Simulation summary

## MgSb2Te4 [R-3m, no. 166]
r2SCAN+rVV10 results
bulk modulus: 33 GPa